Simulation summary

formula & symmetry & functional & remark & result \\
\hline
B2 TiRu & Pm3̄m & WC & - & density of states within about 0.2 eV of the Fermi level 0.255 states/eV per atom; mean Fermi velocity 7.182 10⁵ m/s \\
Co4AlIn2Ge & Pmmm & rVV10 & doubtful: it includes the strain energy of another functional's geometry & formation energy 0.05 eV per atom \\